| formula | space group | case | method | remark | result |
|---|---|---|---|---|---|
| NbAs2 | C2/m | -1.5% biaxial strain in the (100) plane | PET-OMat-S (machine-learned potential) | - | energy relative to the unstrained cell 5.249 meV/atom; mean in-plane stress, positive in tension -3.139 GPa |
| CsLiHgTe₂ | I4̄m2 | - | mTASK | - | mean electron mass 0.25 electron masses |
| ordered Sb₂S₁.₅Se₀.₅Te | R3m | - | PET-MAD-S 1.6+D3(BJ) (machine-learned potential) | - | bulk modulus 38 GPa |
| Y₃Cd₂Ag | P4/mmm | - | DFT-HSE06 | without LO-TO splitting | top optical phonon 149 cm⁻¹ |